| compound | space group | theory | shear modulus (Hill average) [GPa] | Young's modulus (Hill average) [GPa] | elastic constant C11 [GPa] | elastic constant C12 [GPa] | elastic constant C13 [GPa] | elastic constant C33 [GPa] |
|---|---|---|---|---|---|---|---|---|
| CoPt3 | I4/mmm | EAM (force field) | 79.28 | 217.7 | 357.3 | 250.1 | 250.3 | 355.7 |